MgIn3 (Pm-3m, cubic), r²SCAN geometry; LAK; product ρλ of resistivity and mean free path (constant mean free path): 9.45 ×10⁻¹⁶ Ω m²
grain boundary diffusion of Ti in bcc Mo along the Σ5(310)[001] symmetric tilt boundary; RPBE (remark: the same calculation in r2SCAN missed its lab check); activation energy including any defect formation (along [001]): 2.78 eV; activation energy including any defect formation (along [1-30]): 3.20 eV; activation energy in the easiest direction minus the bulk's: -1.31 eV; activation energy in the easiest direction minus the bulk's, plus the segregation energy: -1.25 eV
α-AlF3(01-12) at its fivefold-coordinated site, ligand transfer F* + Al(CH3)3 → CH3* + AlF(CH3)2, which hands CH3 to a top Al atom (originally bonded to 5 F), surface unit cell of 1.92 nm²; r2SCAN+rVV10; zero-point correction to the adsorption energy before reaction: 0.07 eV; zero-point correction to the reaction energy (from the separated reactants to the separated products): 0.01 eV
baddeleyite-type HfO2, Sn(Hf)–V(O) complex, O sublattice position coordinated by 3 Hf atoms, mean separation 2.08 Å, total spin magnetization 0 μB (charge state +2), 1 μB (charge state +1), metastable state of the +1 defect; HSE06 (remark: one charge is never the lowest (negative U)); transition level above valence band (+2/+1): 3.42 eV; transition level below conduction band (+2/+1): 2.30 eV
silicon (space group Fd-3m) substitutionally doped with boron to 7.7×10²⁰ atoms/cm³ (1.56 atomic percent), neutral dopants in a periodic supercell, undoped r2SCAN lattice parameters, without SOC; LAK on r2SCAN geometries (remark: the same calculation in HSE06 missed its lab check); calculated change in the band gap (undoped host with as many holes in jellium): 0.016 eV; optical effective mass (undoped host with as many holes in jellium): 0.382 m_e; unscreened plasma energy (undoped host with as many holes in jellium): 1.67 eV
amorphous In-Ga-O with In:Ga = 1:5, O atom (bonded to 3 Ga; 3.74 Å from the defect) at an O vacancy holding one H (charge +1; as H on metal; the missing O was bonded to 3 Ga; nearest metals Ga at 1.8 Å, Ga at 1.8 Å, Ga at 2.2 Å, Ga at 3.5 Å and Ga at 3.9 Å); LAK on r2SCAN geometries (remark: such values missed their lab check; a learned potential made the glass); quadrupole coupling C_Q of ¹⁷O: 4.54 MHz
quartz (SiO2) (P3_221, trigonal), Ge(Si)–F(i) complex, q = 0, S = 1/2, approximately C1 symmetry; r2SCAN on HSE06 geometries (remark: HSE06, which gave the structure, may spread the hole too far); net spin on all the F atoms: 0.24 electrons; net spin on all the Ge atoms: -0.01 electrons; net spin on all the O atoms: 0.77 electrons; net spin on all the Si atoms: -0.01 electrons
clean tungsten (110) surface, reaction MoO2(acac)2 → MoO2(acac)* + acac* (MoO2(acac)2 = bis(acetylacetonato)dioxomolybdenum), 1.48 nm² surface unit cell; r2SCAN+rVV10 (remark: other bonds change too); Mo-O distance at the transition state (a bond that the reaction breaks, shorter of two): 2.60 Å; Mo-O distance at the transition state (a bond that the reaction breaks, longer of two): 4.10 Å; lower bound on the transition state's imaginary frequency: 105 cm-1
amorphous mixed oxide of indium, gallium and zinc in the atomic proportions 2:1:1, Ga atom (bonded to 5 O; to 4 O without the defect; 3.59 Å from the defect) at an O vacancy holding one H (charge -1; as H on metal; the missing O was bonded to 2 In and 2 Zn; nearest metals Zn at 1.5 Å, Zn at 2.1 Å, In at 2.5 Å, In at 2.5 Å and In at 2.9 Å); HSE06 on r2SCAN geometries (remark: such values missed their lab check; a learned potential made the glass; it may ionize in a larger cell; metals trap two of the electrons, and in HSE06 such forms are almost never as stable as charge +1; includes a lasting rearrangement of the glass); quadrupole coupling C_Q of ⁷¹Ga: 21.3 MHz
beta-Si3N4 (P63/m), Si on N's site next to interstitial H, in its lowest form at each charge; HSE06 (remark: the pair may not be bound; its two charges lie on unlike sites or axes; not checked against measurements); transition level above the valence band top at a hydrostatic volume change of -1.5% (+2/0): 1.737 eV; transition level above the valence band top at a hydrostatic volume change of +1.5% (+2/0): 1.807 eV; transition level above the valence band top at -2% biaxial strain in the (001) plane (+2/0): 1.390 eV; transition level above the valence band top at +2% biaxial strain in the (001) plane (+2/0): 2.194 eV; transition level above the valence band top at -1% strain under uniaxial stress along [100] in the most favourable orientation (+2/0): 1.648 eV; transition level above the valence band top at +1% strain under uniaxial stress along [100] in the most favourable orientation (+2/0): 1.776 eV
amorphous Ta2O5, one H2O molecule, at one cell's bottleneck, in a ring of 6 Ta and 6 O atoms, centred 0.98 Å from the nearest atom of the undisturbed glass, closest contact H to O 1.75 Å; PBE0-D3(BJ) on r2SCAN+rVV10 geometries (remark: not checked against measurements; a learned potential made the glass; bonds of the glass change; for the intact gas, which may also react with the glass; a lower path may be missing; the top is approximate, as no saddle converged); barrier to permeation (highest point of the easiest path through the glass, relative to the free gas): 0.77 eV; barrier to diffusion (highest point of the easiest path through the glass, relative to the lowest site): 1.61 eV
interstitial C at the coincidence interface of Al-terminated θ-CuAl2(001) with two sheets of graphene, most stable site, one solute atom per 1.08 nm², matched at 3:20 surface cells, rotated by 15°, graphene strained by 3.5% and -0.4%; r2SCAN+rVV10 (remark: an idealized interface, with no sites tried inside the graphene); shortest C-Cu distance from the solute: 1.99 Å; shortest C-Al distance from the solute: 2.04 Å; Bader charge of the C solute: -2.70 e; Hirshfeld magnetic moment of the C solute: 0.00 μB; Voronoi volume of the C solute: 11.3 Å³